{"formula": "CoMn2Li5P2H6", "sg": "No. 12", "xc": "r²SCAN", "maximum local magnetic moment [μ_B]": 3.97, "saturation magnetization [T]": 0.00, "E(lowest non-FM order) − E(FM) [meV per magnetic atom]": -422}
{"formula": "barium chloroplatinate", "sg": "No. 176", "xc": "r2SCAN+rVV10", "atomic volume [Å³ per atom]": 27.1}